When an O atom (bonded to 3 Ga; 1.68 Å from the defect) at an O vacancy with one H 3.4 Å away (charge +1; as H on metal; the missing O was bonded to 1 In and 3 Ga; the metals nearest to the vacant site are Ga at 1.8 Å, Ga at 2.0 Å, Ga at 2.2 Å, In at 2.7 Å and Ga at 3.3 Å) in non-crystalline In-Ga oxide of metal composition In:Ga = 1:2 is calculated with LAK on r2SCAN geometries (remark: such values missed their lab check; a learned potential made the glass), the oxygen-17 quadrupolar coupling C_Q is 6.41 MHz.

When an O atom (bonded to 1 In, 1 Ga and 1 Zn; to 1 In, 1 Ga and 2 Zn without the defect; 2.23 Å from the defect) at an O vacancy (charge +2; the missing O was bonded to 2 Ga and 1 Zn; nearest metals Ga at 1.7 Å, Ga at 2.3 Å, Zn at 2.5 Å, Ga at 3.4 Å and Zn at 3.7 Å) in amorphous In-Ga-Zn-O (In:Ga:Zn = 2:3:1) is calculated with r²SCAN (remark: such values missed their lab check; a learned potential made the glass; includes a lasting rearrangement of the glass), the oxygen-17 quadrupolar coupling C_Q is 5.09 MHz and the η (EFG) is 0.33.

We ran r²SCAN on an O atom (bonded to 4 Ga; 3.72 Å from the defect) at interstitial H (charge +1; as a hydroxyl; nearest metals Ga at 2.4 Å, Ga at 2.4 Å, Ga at 2.4 Å, In at 2.8 Å and In at 2.9 Å) in non-crystalline In-Ga oxide of metal composition In:Ga = 2:1 (remark: such values missed their lab check; a learned potential made the glass) and found that its oxygen-17 quadrupolar coupling C_Q is 1.64 MHz and its η (EFG) is 0.33.

When an O atom (bonded to 1 In and 3 Zn at 1.95 to 2.13 Å) in amorphous In-Zn oxide (In:Zn = 1:1) (defect-free, quenched sample 7) is calculated with LAK on r2SCAN geometries (remark: such values missed their lab check; a learned potential made the glass), the oxygen-17 quadrupolar coupling C_Q is 2.08 MHz.

We ran r²SCAN on an O atom (bonded to 2 In and 2 Zn; 3.26 Å from the defect) at an O vacancy holding one H (charge -1; as H on metal; the missing O was bonded to 2 In and 2 Zn; nearest metals In at 1.9 Å, Zn at 2.1 Å, Zn at 2.1 Å, In at 2.2 Å and Zn at 3.5 Å) in non-crystalline In-Zn oxide of metal composition In:Zn = 1:2 (remark: such values missed their lab check; a learned potential made the glass; it may ionize in a larger cell; metals trap two of the electrons, and in HSE06 such forms are almost never as stable as charge +1) and found that its oxygen-17 quadrupolar coupling C_Q is 2.20 MHz and its η (EFG) is 0.58.

We ran LAK on r2SCAN geometries on an O atom (bonded to 3 Ga; 2.17 Å from the defect) at interstitial H (charge +1; as a hydroxyl; nearest metals Ga at 2.4 Å, Ga at 2.5 Å, Ga at 3.0 Å, Ga at 3.1 Å and Ga at 3.2 Å) in amorphous-phase Ga2O3 (remark: such values missed their lab check; a learned potential made the glass; the sign means little, as η is near 1) and found that its oxygen-17 quadrupolar coupling C_Q is -4.51 MHz.

We ran HSE06 on r2SCAN geometries on an O atom (bonded to 3 Ga; to 2 Ga and 1 Zn without the defect; 1.49 Å from the defect) at an O vacancy (charge +2; the missing O was bonded to 3 Ga; nearest metals Ga at 1.7 Å, Ga at 1.9 Å, Ga at 2.5 Å, Ga at 3.3 Å and Zn at 3.3 Å) in non-crystalline Ga-Zn oxide of metal composition Ga:Zn = 2:1 (remark: such values missed their lab check; a learned potential made the glass; includes a lasting rearrangement of the glass) and found that its oxygen-17 quadrupolar coupling C_Q is 6.51 MHz.

We ran LAK on r2SCAN geometries on an O atom (bonded to 2 In and 1 Ga; 3.23 Å from the defect) at an O vacancy holding one H (charge -1; as H on metal; the missing O was bonded to 3 In and 1 Zn; nearest metals In at 2.0 Å, In at 2.0 Å, Zn at 2.3 Å, In at 2.7 Å and Zn at 3.2 Å) in amorphous In-Ga-Zn oxide (In:Ga:Zn = 4:2:3) (remark: such values missed their lab check; a learned potential made the glass; it may ionize in a larger cell; metals trap two of the electrons, and in HSE06 such forms are almost never as stable as charge +1) and found that its oxygen-17 quadrupolar coupling C_Q is 3.96 MHz.

When an O atom (bonded to 3 In and 1 Zn; 3.52 Å from the defect) at interstitial H (charge -1; as a hydroxyl; nearest metals In at 2.4 Å, In at 2.7 Å, In at 2.8 Å, In at 2.8 Å and Zn at 3.2 Å) in non-crystalline In-Zn oxide of metal composition In:Zn = 5:1 is calculated with LAK on r2SCAN geometries (remark: such values missed their lab check; a learned potential made the glass; it may ionize in a larger cell; metals trap two of the electrons, and in HSE06 such forms are almost never as stable as charge +1; includes a lasting rearrangement of the glass), the oxygen-17 quadrupolar coupling C_Q is 2.38 MHz.

We ran r²SCAN on an O atom (bonded to 3 Ga; 2.72 Å from the defect) at an O vacancy holding one H (charge +1; as H on metal; the missing O was bonded to 3 Ga; nearest metals Ga at 1.7 Å, Ga at 2.7 Å, Ga at 2.8 Å, Ga at 3.1 Å and Ga at 3.4 Å) in amorphous Ga-Zn oxide (Ga:Zn = 5:1) (remark: such values missed their lab check; a learned potential made the glass) and found that its oxygen-17 quadrupolar coupling C_Q is 5.15 MHz and its η (EFG) is 0.38.

We ran r²SCAN on an O atom (bonded to 4 Zn; 2.87 Å from the defect) at an O vacancy (charge 0; the missing O was bonded to 4 Zn; nearest metals Zn at 1.6 Å, Zn at 1.8 Å, Zn at 1.8 Å, Zn at 2.2 Å and Zn at 2.7 Å) in amorphous In-Zn oxide (In:Zn = 1:5) (remark: such values missed their lab check; a learned potential made the glass; it may ionize in a larger cell) and found that its oxygen-17 quadrupolar coupling C_Q is -2.43 MHz and its η (EFG) is 0.68.

When an O atom (bonded to 3 In; to 4 In without the defect; 3.92 Å from the defect) at an O vacancy with one H 2.7 Å away (charge -1; as H on metal; the missing O was bonded to 2 In and 1 Ga; the metals nearest to the vacant site are In at 1.5 Å, Ga at 1.7 Å, In at 2.9 Å, Zn at 3.2 Å and In at 3.3 Å) in amorphous In-Ga-Zn-O (In:Ga:Zn = 3:1:1) is calculated with HSE06 on r2SCAN geometries (remark: such values missed their lab check; a learned potential made the glass; metals trap two of the electrons, and in HSE06 such forms are almost never as stable as charge +1; includes a lasting rearrangement of the glass), the oxygen-17 quadrupolar coupling C_Q is 3.77 MHz.

We ran HSE06 on r2SCAN geometries on an O atom (bonded to 2 Ga and 1 Zn; to 3 Ga and 1 Zn without the defect; 3.12 Å from the defect) at an O vacancy (charge +2; the missing O was bonded to 2 Ga and 1 Zn; nearest metals Zn at 1.6 Å, Ga at 2.2 Å, Ga at 2.6 Å, Zn at 3.2 Å and Ga at 3.3 Å) in amorphous Ga-Zn oxide (Ga:Zn = 1:1) (remark: such values missed their lab check; a learned potential made the glass; includes a lasting rearrangement of the glass) and found that its oxygen-17 quadrupolar coupling C_Q is 4.15 MHz.

We ran LAK on r2SCAN geometries on an O atom (bonded to 2 Ga and 1 Zn at 1.82 to 1.98 Å) in amorphous In-Ga-Zn-O (In:Ga:Zn = 1:3:2) (melt-quench model no. 8, without defects) (remark: such values missed their lab check; a learned potential made the glass) and found that its oxygen-17 quadrupolar coupling C_Q is 4.94 MHz.

We ran LAK on r2SCAN geometries on an O atom (bonded to 1 In, 1 Ga and 1 Zn; 1.62 Å from the defect) at interstitial H (charge -1; as a hydroxyl; nearest metals In at 2.4 Å, In at 2.6 Å, Zn at 2.6 Å, Zn at 2.8 Å and Ga at 2.9 Å) in a-InGaZnO4 obtained at a quenching rate of 270 K ps⁻¹ (remark: such values missed their lab check; a learned potential made the glass; it may ionize in a larger cell; metals trap two of the electrons, and in HSE06 such forms are almost never as stable as charge +1; includes a lasting rearrangement of the glass) and found that its oxygen-17 quadrupolar coupling C_Q is 2.06 MHz.

We ran HSE06 on r2SCAN geometries on an O atom (bonded to 2 In and 2 Ga; 2.82 Å from the defect) at an O vacancy holding two H (charge 0; as two H on metals; the missing O was bonded to 2 In, 1 Ga and 1 Zn; nearest metals Zn at 1.7 Å, Ga at 2.0 Å, In at 2.8 Å, In at 2.8 Å and In at 3.2 Å) in amorphous In-Ga-Zn-O (In:Ga:Zn = 3:2:1) (remark: such values missed their lab check; a learned potential made the glass; includes a lasting rearrangement of the glass) and found that its oxygen-17 quadrupolar coupling C_Q is 5.11 MHz.

We ran LAK on r2SCAN geometries on an O atom (bonded to 4 Zn at 1.93 to 2.03 Å) in non-crystalline Ga-Zn oxide of metal composition Ga:Zn = 1:5 (melt-quench model no. 4, without defects) (remark: such values missed their lab check; a learned potential made the glass; the sign means little, as η is near 1) and found that its oxygen-17 quadrupolar coupling C_Q is 1.80 MHz.

When an O atom (bonded to 3 Ga and 1 Zn; 2.49 Å from the defect) at an O vacancy with one H 3.7 Å away (charge -1; as H on metal; the missing O was bonded to 1 Ga and 3 Zn; the metals nearest to the vacant site are Ga at 1.3 Å, Ga at 1.7 Å, Zn at 2.3 Å, Zn at 3.3 Å and Zn at 3.4 Å) in amorphous In-Ga-Zn oxide (In:Ga:Zn = 1:3:6) is calculated with r²SCAN (remark: such values missed their lab check; a learned potential made the glass; metals trap two of the electrons, and in HSE06 such forms are almost never as stable as charge +1), the oxygen-17 quadrupolar coupling C_Q is 2.89 MHz and the η (EFG) is 0.82.

When an O atom (bonded to 1 In, 1 Ga and 1 Zn; 2.44 Å from the defect) at interstitial H (charge -1; as H on metal; nearest metals Ga at 1.6 Å, Ga at 1.8 Å, Ga at 2.8 Å, In at 3.0 Å and Ga at 3.2 Å) in amorphous In-Ga-Zn-O (In:Ga:Zn = 1:2:1) is calculated with HSE06 on r2SCAN geometries (remark: such values missed their lab check; a learned potential made the glass; usually not the lowest form at this charge), the oxygen-17 quadrupolar coupling C_Q is 5.89 MHz.

When an O atom (bonded to 2 Ga and 2 Zn; 3.73 Å from the defect) at an O vacancy (charge +2; the missing O was bonded to 4 Zn; nearest metals Zn at 2.2 Å, Zn at 2.6 Å, Zn at 2.8 Å, Ga at 3.1 Å and Zn at 3.3 Å) in non-crystalline Ga-Zn oxide of metal composition Ga:Zn = 1:2 is calculated with r²SCAN (remark: such values missed their lab check; a learned potential made the glass; includes a lasting rearrangement of the glass), the oxygen-17 quadrupolar coupling C_Q is 2.16 MHz and the η (EFG) is 0.70.

We ran r2SCAN with semicore states on an O atom (bonded to 3 In and 1 Zn at 2.00 to 2.23 Å) in amorphous In-Ga-Zn-O (In:Ga:Zn = 5:1:3) (melt-quench model no. 6, without defects) (remark: such values missed their lab check; a learned potential made the glass; the sign means little, as η is near 1) and found that its oxygen-17 quadrupolar coupling C_Q is -1.45 MHz.

When an O atom (bonded to 3 In and 1 Zn; 3.61 Å from the defect) at interstitial H (charge -1; as H on metal; nearest metals In at 1.9 Å, In at 1.9 Å, In at 2.5 Å, In at 3.1 Å and In at 3.4 Å) in non-crystalline In-Zn oxide of metal composition In:Zn = 2:1 is calculated with LAK on r2SCAN geometries (remark: such values missed their lab check; a learned potential made the glass; the structure isn't a minimum in HSE06; usually not the lowest form at this charge; includes a lasting rearrangement of the glass), the oxygen-17 quadrupolar coupling C_Q is -2.63 MHz.

We ran r2SCAN with semicore states on an O atom (bonded to 4 In at 2.13 to 2.28 Å) (the lower in coupling of 2 such) in amorphous-phase In2O3 (melt-quench model no. 7, without defects) (remark: such values missed their lab check; a learned potential made the glass) and found that its oxygen-17 quadrupolar coupling C_Q is -2.27 MHz.

When an O atom (bonded to 3 In and 1 Zn; 3.56 Å from the defect) at an O vacancy holding one H (charge +1; as H on metal; the missing O was bonded to 2 In and 2 Zn; nearest metals Zn at 2.0 Å, In at 2.3 Å, In at 2.3 Å, Zn at 3.0 Å and Zn at 3.1 Å) in amorphous In-Ga-Zn oxide (In:Ga:Zn = 2:1:3) is calculated with r²SCAN (remark: such values missed their lab check; a learned potential made the glass), the oxygen-17 quadrupolar coupling C_Q is 3.53 MHz and the η (EFG) is 0.65.

We ran LAK on r2SCAN geometries on an O atom (bonded to 3 Ga and 1 Zn; 3.20 Å from the defect) at interstitial H (charge -1; as H on metal; nearest metals Ga at 1.6 Å, Ga at 1.6 Å, Ga at 2.5 Å, Ga at 3.1 Å and Ga at 3.3 Å) in amorphous In-Ga-Zn-O (In:Ga:Zn = 1:4:1) (remark: such values missed their lab check; a learned potential made the glass; usually not the lowest form at this charge; includes a lasting rearrangement of the glass) and found that its oxygen-17 quadrupolar coupling C_Q is 1.12 MHz.

We ran LAK on r2SCAN geometries on an O atom (bonded to 4 In; 2.58 Å from the defect) at an O vacancy with one H 3.7 Å away (charge -1; as H on metal; the missing O was bonded to 2 In and 1 Ga; the metals nearest to the vacant site are In at 2.0 Å, In at 2.0 Å, In at 3.4 Å, In at 3.4 Å and In at 3.5 Å) in amorphous In-Ga oxide (In:Ga = 3:1) (remark: such values missed their lab check; a learned potential made the glass; metals trap two of the electrons, and in HSE06 such forms are almost never as stable as charge +1) and found that its oxygen-17 quadrupolar coupling C_Q is -1.76 MHz.

We ran r²SCAN on an O atom (bonded to 1 Ga and 2 Zn; 2.97 Å from the defect) at an O vacancy (charge +2; the missing O was bonded to 1 Ga and 2 Zn; nearest metals Zn at 2.4 Å, Zn at 2.5 Å, Ga at 3.0 Å, Zn at 3.1 Å and Ga at 3.3 Å) in amorphous In-Ga-Zn-O (In:Ga:Zn = 1:1:2) (remark: such values missed their lab check; a learned potential made the glass) and found that its oxygen-17 quadrupolar coupling C_Q is 4.56 MHz and its η (EFG) is 0.28.

We ran r²SCAN on an O atom (bonded to 4 In; 3.79 Å from the defect) at interstitial H (charge -1; as a hydroxyl; nearest metals Ga at 2.7 Å, Zn at 2.7 Å, In at 2.8 Å, In at 3.0 Å and In at 3.2 Å) in amorphous In-Ga-Zn oxide (In:Ga:Zn = 10:1:1) (remark: such values missed their lab check; a learned potential made the glass; it may ionize in a larger cell; metals trap two of the electrons, and in HSE06 such forms are almost never as stable as charge +1; includes a lasting rearrangement of the glass) and found that its oxygen-17 quadrupolar coupling C_Q is -2.37 MHz and its η (EFG) is 0.40.

When an O atom (bonded to 2 In, 1 Ga and 1 Zn; to 3 In and 1 Zn without the defect; 2.38 Å from the defect) at an O vacancy holding two H (charge +2; as one H on metal and a hydroxyl; the missing O was bonded to 2 In and 1 Ga; nearest metals Ga at 1.8 Å, In at 2.3 Å, In at 2.4 Å, Zn at 3.4 Å and Zn at 3.7 Å) in amorphous In-Ga-Zn oxide (In:Ga:Zn = 5:1:6) is calculated with LAK on r2SCAN geometries (remark: such values missed their lab check; a learned potential made the glass), the oxygen-17 quadrupolar coupling C_Q is -2.53 MHz.

When an O atom (bonded to 3 In and 1 Zn at 1.96 to 2.37 Å) in non-crystalline In-Zn oxide of metal composition In:Zn = 1:3 (melt-quench model no. 6, without defects) is calculated with LAK on r2SCAN geometries (remark: such values missed their lab check; a learned potential made the glass), the oxygen-17 quadrupolar coupling C_Q is 2.70 MHz.

When an O atom (bonded to 2 Ga and 2 Zn; 3.54 Å from the defect) at interstitial H (charge +1; as a hydroxyl; nearest metals Zn at 2.3 Å, Ga at 2.5 Å, In at 2.6 Å, In at 3.4 Å and In at 3.4 Å) in amorphous In-Ga-Zn oxide (In:Ga:Zn = 4:1:1) is calculated with LAK on r2SCAN geometries (remark: such values missed their lab check; a learned potential made the glass; includes a lasting rearrangement of the glass), the oxygen-17 quadrupolar coupling C_Q is -3.63 MHz.

We ran HSE06 on r2SCAN geometries on an O atom (bonded to 3 In; 2.99 Å from the defect) at an O vacancy (charge +2; the missing O was bonded to 2 In and 2 Ga; nearest metals Ga at 2.0 Å, Ga at 2.1 Å, In at 2.4 Å, In at 2.5 Å and Ga at 3.2 Å) in non-crystalline In-Ga oxide of metal composition In:Ga = 1:1 (remark: such values missed their lab check; a learned potential made the glass) and found that its oxygen-17 quadrupolar coupling C_Q is 4.56 MHz.